Calculated properties

formula & system & theory & remark & log10[uptake rate on Mo(110) / uptake rate on SiO2] at 150 °C & log10[uptake rate on Mo(110) / uptake rate on SiO2] at 250 °C & log10[uptake rate on Mo(110) / uptake rate on SiO2] at 350 °C \\
\hline
bare Mo(110) surface relative to amorphous SiO2 with 4.1 OH nm⁻² & initial uptake of HfCl4 after the inhibitor aniline (100 Pa; a layer with a one-molecule gap in each cell wherever it stays), precursor pressure of 10 Pa & transition-state theory on optB88-vdW//r²SCAN+rVV10 (no better than guessing on published processes) & r2SCAN+rVV10 missed its lab check on sticking probabilities; first steps on ideal surfaces, not a film's selectivity; one patch of a glass that a learned potential made; the slab has a lower form; this approach missed its lab check on selectivity; uptake on Mo(110) may be too high & 0.0 & 0.0 & 0.1 \\